Calculated properties

* β-Si3N4(0001) bearing 6.0 NH2 groups and 6.0 NH groups per nm², reaction N-H* + Fe(iPr-amd)2 → N-Fe(iPr-amd)* + HiPr-amd (first ligand exchange; iPr-amd = N,N'-diisopropylacetamidinato), in-plane supercell area 1.50 nm²: transition-state theory on HSE06-D3(BJ)//r2SCAN+rVV10 (remark: r2SCAN+rVV10 missed its lab check on barriers; the products lie above the transition state) log k (base 10, s⁻¹) referenced to the adsorbed state, T = 100 °C 6.7, log k (base 10, s⁻¹) referenced to the adsorbed state, T = 200 °C 8.0, log k (base 10, s⁻¹) referenced to the adsorbed state, T = 300 °C 8.8, log k (base 10, s⁻¹) referenced to the adsorbed state, T = 400 °C 9.3